| Compound | System | Theory | Remark | Reaction barrier measured from the adsorbed reactant [eV] | ETS relative to the gas-phase reactant [eV] |
|---|---|---|---|---|---|
| reaction Ir(MeCp)(chd)* → Ir(cyclo[CH2CHCHCHCHCH])(MeCp)* + H* on Ir(111) precovered with 3.7 NH per nm² | 1.61 nm² cell, chd: 1,3-cyclohexadiene | r2SCAN+rVV10//rev-vdW-DF2 | the same calculation in rev-vdW-DF2 missed its lab check on clean surfaces' barriers; the barrier may be too high, as the path starts above the reactants' lowest state; the layer rearranges into a higher form than its reference, and a lower one may exist; the search may have missed a lower arrangement of the layer | 1.33 | 0.16 |